Calculated properties

Crystal, Symmetry, Method, Result, experiment
monoclinic Na2IrO3, C2/m, rVV10, spin moment at the Ir site 0.47 Bohr magnetons, "ordered moment = 0.22 μB (for Ir, zigzag order, neutron diffraction)"
rutile CrO2, -, PBEsol, a 4.392 Å; length of lattice vector c 2.887 Å, "a = 4.41, c = 2.91 Å (tetragonal)"